First-principles data

| compound | case | functional | remark | binding energy of H (positive for bound) referenced to the H interstitial 6.8 Å deep in 4H-SiC, E<sub>F</sub> at the valence-band maximum of 4H-SiC [eV] |
|---|---|---|---|---|
| C on Si's site with added H near the interface of SiO2 on 4H-SiC(11-20) | 2.3 Å into the 4H-SiC from interface 1 | r²SCAN | one site in one model; its depth differs with its charge; not checked against measurements | 1.71 |